Computed values

## second transition state in the aqueous cleavage of the B-O bond of [B(OH)3-OSiH3]⁻ (a cluster model of borosilicate glass) by HF, 3 further explicit waters, etchant at 1 mol/L, dissociative path; at this point: B-F forms
B3LYP-D4/C-PCM results
B(central)–O(leaving) bond length: 3.582 Å
magnitude of the imaginary vibrational frequency: 232 cm⁻¹
d(B–F) of the forming bond: 1.894 Å
∠(forming bond, bond to LG): 42 deg